We ran M06-2X on chalcopyrite magnesium germanium arsenide and found that its theoretical smallest direct gap is 3.859 eV and its median energy of the optical transitions is 6.997 eV.
We ran GGA-PBEsol on BaSb3 (P2_1/c, no. 14) ((001) plane strained biaxially by -3.6%, remaining dimensions unchanged) (remark: doubtful: the gap is so narrow that the bands may be crossed or inverted) and found that its theoretical smallest direct gap is 0.202 eV.
We ran RS-DDH on Rb2TlBr3 (Immm) and found that its theoretical smallest direct gap is 5.699 eV.
We ran DD-r2SCANH on germanium(IV) fluoride (C2/c, no. 15) ((010) plane strained biaxially by +3%, remaining dimensions unchanged) and found that its theoretical smallest direct gap is 13.38 eV.
When C12H16CdN2O8 (C2/m, no. 12) is calculated with r2SCAN0, the theoretical smallest direct gap is 5.898 eV.
When C6H2F4 (P21/c) is calculated with M05-2X, the theoretical smallest direct gap is 8.177 eV.
When BaAu2P4 (Fddd, no. 70) (at p = 4 GPa) is calculated with HSE, the theoretical smallest direct gap is 1.195 eV.
When Au2BiScSe4 (Amm2, no. 38) is calculated with PBE0 (remark: doubtful), the theoretical smallest direct gap is 1.539 eV and the median energy of the optical transitions is 4.196 eV.